Computed values

Task: estimate the r²SCAN molecular dynamics result for the recoil ejection of GaCl from the surface of rearranged form of amorphous InGaZnO4 with OH, then modified (OH replaced by Cl: 5.2 per nm²) (kick along the outward normal to the group GaCl as a whole with ligands that it shared with its neighbours, which has 3 Ga-O and 1 Cl-In bonds to the surface and whose Ga lies 3.27 Å below the highest atom, 1.16 nm² cell at 0 K, one trajectory after a recoil of 15.49 eV) (remark: a learned potential made the glass).
Answer: backward pull on the GaCl unit 10.3 fs into the trajectory 5.27 eV/Å, backward pull on the GaCl unit 20.8 fs into the trajectory 6.44 eV/Å, backward pull on the GaCl unit 32.8 fs into the trajectory 4.48 eV/Å, backward pull on the GaCl unit 46.3 fs into the trajectory 2.51 eV/Å, backward pull on the GaCl unit 61.3 fs into the trajectory 2.07 eV/Å and backward pull on the GaCl unit 79.3 fs into the trajectory 2.06 eV/Å